Calculated properties

[PBEsol] Au₂BaGa₂ in P4/nmm, tetragonal, neutral Ba-site vacancy (VBa), 40-atom cell: near-Fermi-level density of states (DOS, window half-width ≈ 0.4 eV) = 0.533 states/eV per atom
[HSE06] LaNi₄Zn₂ in I4/mmm, tetragonal, neutral antisite La on the Zn sublattice (LaZn), 28-atom cell: near-Fermi-level density of states (DOS, window half-width ≈ 0.4 eV) = 0.403 states/eV per atom
[HSE06] 1T-PtSe2 in P-3m1, Ta substituting for Pt, 1 in 18: near-Fermi-level density of states (DOS, window half-width ≈ 0.4 eV) = 0.204 states/eV per atom
[HSE06] Ge₇Si₆Sn₃ in Cm, monoclinic, neutral Sn-site vacancy (VSn) (site 3 of 3), 32-atom cell: near-Fermi-level density of states (DOS, window half-width ≈ 0.4 eV) = 0.102 states/eV per atom
[HSE06] Ca3LaAl8 in R3m: near-Fermi-level density of states (DOS, window half-width ≈ 0.4 eV) = 0.425 states/eV per atom
[LDA] AsBaMn₂P in I4mm, tetragonal, Te replacing As (TeAs), 1 in 5 (remark: doubtful: the cells may be in different spin or electronic states, so their differences needn't come from the stated change): near-Fermi-level density of states (DOS, window half-width ≈ 0.4 eV) = 1.006 states/eV per atom
[PBEsol] Mg2Hf2Zr in I4/mmm, neutral Mg vacancy, 25-atom cell: near-Fermi-level density of states (DOS, window half-width ≈ 0.4 eV) = 0.787 states/eV per atom
[r2SCAN+SOC] Au₄Mg₂PdZn in P4/mmm, tetragonal: near-Fermi-level density of states (DOS, window half-width ≈ 0.4 eV) = 0.291 states/eV per atom
[r2SCAN] C₄HfTa₄V in R3̄m, rhombohedral, neutral antisite vanadium on the Hf sublattice, 40-atom cell: near-Fermi-level density of states (DOS, window half-width ≈ 0.4 eV) = 0.366 states/eV per atom
[LDA] Cu₂PbS₂Se in Cm, monoclinic: near-Fermi-level density of states (DOS, window half-width ≈ 0.4 eV) = 0.587 states/eV per atom
[PBEsol] Ga₂N₃Ti₅ in R3̄m, rhombohedral: near-Fermi-level density of states (DOS, window half-width ≈ 0.4 eV) = 0.459 states/eV per atom
[HSE06] Au₂Nb in P6/mmm, hexagonal: near-Fermi-level density of states (DOS, window half-width ≈ 0.4 eV) = 0.253 states/eV per atom
[SCAN+rVV10] La5Ga2 in C2/c, In substituting for Ga, 1 in 8 (remark: doubtful: the cells may differ in a second way, such as a distortion that only some of them made, so their differences needn't come from the stated change): near-Fermi-level density of states (DOS, window half-width ≈ 0.4 eV) = 1.064 states/eV per atom
[HSE06] GeHf₂ in I4/mcm, tetragonal, Zn replacing Ge (ZnGe), 1 in 8: near-Fermi-level density of states (DOS, window half-width ≈ 0.4 eV) = 0.406 states/eV per atom
[HSE06] ScRh6As4 in P-6m2: near-Fermi-level density of states (DOS, window half-width ≈ 0.4 eV) = 0.400 states/eV per atom
[PBEsol] C₃Hf₄Sb in P6₃/mmc, hexagonal, B replacing C (BC) (site 1 of 2), 1 in 18 (remark: doubtful): near-Fermi-level density of states (DOS, window half-width ≈ 0.4 eV) = 0.323 states/eV per atom
[r2SCAN] Nb4VGa3 in I4/mcm: near-Fermi-level density of states (DOS, window half-width ≈ 0.4 eV) = 0.632 states/eV per atom
[PBEsol] Pt2B in P63/mmc, Pd substituting for Pt, 1 in 16: near-Fermi-level density of states (DOS, window half-width ≈ 0.4 eV) = 0.489 states/eV per atom
[BEEF-vdW] MnRh₃Zr₄ in P4/mmm, tetragonal: near-Fermi-level density of states (DOS, window half-width ≈ 0.4 eV) = 0.789 states/eV per atom
[TM] Zr3Ni2PdAl3 in P-62m: near-Fermi-level density of states (DOS, window half-width ≈ 0.4 eV) = 0.554 states/eV per atom
[PBEsol] IrLaPSi in P4/nmm, tetragonal, neutral P-site vacancy (VP), 32-atom cell: near-Fermi-level density of states (DOS, window half-width ≈ 0.4 eV) = 0.374 states/eV per atom
[r2SCAN] MoSi2-type AlAu₂, Ge replacing Al (GeAl), 1 in 16: near-Fermi-level density of states (DOS, window half-width ≈ 0.4 eV) = 0.232 states/eV per atom
[r2SCAN] Sc₅Sn₃ in P6₃/mcm, hexagonal, Bi replacing Sn (BiSn), 1 in 12: near-Fermi-level density of states (DOS, window half-width ≈ 0.4 eV) = 0.689 states/eV per atom
[HSE12] AlFrGe in P4/nmm, tetragonal (remark: doubtful): near-Fermi-level density of states (DOS, window half-width ≈ 0.4 eV) = 0.084 states/eV per atom
[r2SCAN+D3(BJ)] HfSnTe₄ in P3m1, trigonal, In replacing Sn (InSn), 1 in 4: near-Fermi-level density of states (DOS, window half-width ≈ 0.4 eV) = 0.306 states/eV per atom
[r2SCAN] Al₅Cu₂NiRu₆ in P4mm, tetragonal: near-Fermi-level density of states (DOS, window half-width ≈ 0.4 eV) = 0.883 states/eV per atom
[r2SCAN+SOC] Al₂IrO₆ in P4₂/mnm, tetragonal, Zn replacing Al (ZnAl), 1 in 8: near-Fermi-level density of states (DOS, window half-width ≈ 0.4 eV) = 0.371 states/eV per atom
[HSE06] C₃Hf₂Nb in P3̄m1, trigonal, neutral C-site vacancy (VC) (next to 3 Hf and 3 Nb), 24-atom cell: near-Fermi-level density of states (DOS, window half-width ≈ 0.4 eV) = 0.191 states/eV per atom
[PBEsol] Fe₅Ni₇ in C2/m, monoclinic: near-Fermi-level density of states (DOS, window half-width ≈ 0.4 eV) = 1.013 states/eV per atom, spin polarisation of the electronic states near the Fermi level = -39.60 %, Hill-averaged shear modulus G_H = 93.80 GPa, modulus of elasticity (Hill average) = 245.6 GPa, highest spin moment of any atom = 2.627 Bohr magnetons, ν_H = 0.309
[BEEF-vdW] Ge₅Te₆ in C2/m, monoclinic, Sb replacing Ge (SbGe) (site 1 of 3), 1 in 15: near-Fermi-level density of states (DOS, window half-width ≈ 0.4 eV) = 0.508 states/eV per atom
[HSE06] Ag₃SiTe₄ in Pmn2₁, orthorhombic, neutral Si-site vacancy (VSi), 32-atom cell: near-Fermi-level density of states (DOS, window half-width ≈ 0.4 eV) = 0.387 states/eV per atom
[HSE06] C14 TiZn2 in P63/mmc: near-Fermi-level density of states (DOS, window half-width ≈ 0.4 eV) = 0.339 states/eV per atom, spin polarisation of the electronic states near the Fermi level = -5.59 %, highest spin moment of any atom = 1.325 Bohr magnetons